Computed values

With r²SCAN+rVV10, we obtain for the etch step *Ti + *OH + HCl(g) → *Ti-Cl + H2O(g) (HCl turning OH into H2O, with its Cl going to Ti; once the site has reacted with 1 HCl) on bare TiO<sub>2</sub>-terminated tetragonal SrTiO<sub>3</sub>(001) (surface unit cell of 1.21 nm²) a Ti-Cl distance at the transition state (a bond that the reaction forms) of 2.66 Å, a O-H distance at the transition state (a bond that the reaction forms) of 1.56 Å, a Cl-H distance at the transition state (a bond that the reaction breaks) of 1.38 Å, a O-Sr distance at the transition state (a bond that the reaction breaks, shorter of two) of 2.88 Å, a O-Sr distance at the transition state (a bond that the reaction breaks, longer of two) of 3.04 Å and a O-Ti distance at the transition state (a bond that the reaction breaks, shorter of two) of 2.17 Å. With r²SCAN+rVV10, we obtain for the reaction TiCl4 → TiCl3* + Cl* (dissociative adsorption) on 0.25 ML O(hcp)/Ru(0001) in the (2×2) phase (surface cell area 1.01 nm²) (remark: the saddle may be that of another motion) a Ti-Cl distance at the transition state (a bond that the reaction breaks) of 3.91 Å and a lower bound on the transition state's imaginary frequency of 68 cm-1. With r²SCAN+rVV10, we obtain for the etch step (*O)3TiF + HCl(g) → (*O)2TiClF···*OH (HCl adding across the Ti-O back bond; Ti in place of the reacting Si atom) on α-cristobalite SiO2(101) with 4.9 single silanols per nm² (1.63 nm² cell) a Ti-Cl distance at the transition state (a bond that the reaction forms) of 2.85 Å, a O-H distance at the transition state (a bond that the reaction forms) of 1.26 Å, a Cl-H distance at the transition state (a bond that the reaction breaks) of 1.50 Å and a lower bound on the transition state's imaginary frequency of 377 cm-1.